DFT results

SrIrPd2Ga4 (space group R-3m) | r²SCAN | average Bader charge of Sr 1.37 e | average Bader charge of Ir -1.08 e | average Bader charge of Pd -0.72 e | average Bader charge of Ga 0.29 e
MnTeS (space group P3m1) | r2SCAN+rVV10 | average Bader charge of Mn 1.09 e | average Bader charge of Te -0.23 e | average Bader charge of S -0.85 e
Bi2Sr3Ba3N2 (space group No. 194) | r2SCAN+rVV10 | average Bader charge of Ba 1.20 e | average Bader charge of Sr 1.38 e | average Bader charge of Bi -1.96 e | average Bader charge of N -1.92 e
RhInTeO6 (space group No. 163) | r²SCAN | average Bader charge of In 2.07 e | average Bader charge of Rh 1.43 e | average Bader charge of Te 3.37 e | average Bader charge of O -1.15 e
Mg2YCa2 (space group No. 65) | r²SCAN | average Bader charge of Ca 0.90 e | average Bader charge of Y 0.89 e | average Bader charge of Mg -1.35 e
Rh7Ni (space group No. 225) | r²SCAN | average Bader charge of Ni 0.33 e | average Bader charge of Rh -0.05 e
Sn4Sb3 (space group No. 166) | r2SCAN+rVV10 | average Bader charge of Sn 0.33 e | average Bader charge of Sb -0.44 e
InAu2RhSr8 (space group No. 10) | r²SCAN | average Bader charge of Sr 1.17 e | average Bader charge of Rh -2.76 e | average Bader charge of Au -2.09 e | average Bader charge of In -2.40 e
AlTh (space group No. 63) | r²SCAN | average Bader charge of Th 1.08 e | average Bader charge of Al -1.08 e
ZnCu4Y2Ge3 (space group No. 115) | r²SCAN | average Bader charge of Y 1.73 e | average Bader charge of Cu -0.38 e | average Bader charge of Zn -0.01 e | average Bader charge of Ge -0.65 e
Mo2WTe2Se2S2 (space group No. 156) | r2SCAN+rVV10 | average Bader charge of W 1.50 e | average Bader charge of Mo 0.83 e | average Bader charge of Te -0.29 e | average Bader charge of Se -0.54 e | average Bader charge of S -0.76 e
Sn4PdCa (space group No. 65) | r²SCAN | average Bader charge of Ca 1.36 e | average Bader charge of Pd -0.74 e | average Bader charge of Sn -0.15 e
SnGd2H2 (space group No. 139) | r²SCAN | average Bader charge of Gd 1.48 e | average Bader charge of Sn -1.51 e | average Bader charge of H -0.72 e
Sr2Ga3Ge (space group Fmmm) | r²SCAN | average Bader charge of Sr 1.38 e | average Bader charge of Ga -0.56 e | average Bader charge of Ge -1.07 e
barium hexafluoropalladate (space group No. 148) | r²SCAN | average Bader charge of Ba 1.79 e | average Bader charge of Pd 1.89 e | average Bader charge of F -0.61 e
C11H15Cl2N2O3Re (space group No. 4) | r2SCAN+rVV10 | average Bader charge of N -1.22 e | average Bader charge of H 0.09 e | average Bader charge of Re 2.22 e | average Bader charge of C 0.30 e | average Bader charge of O -1.08 e | average Bader charge of Cl -0.58 e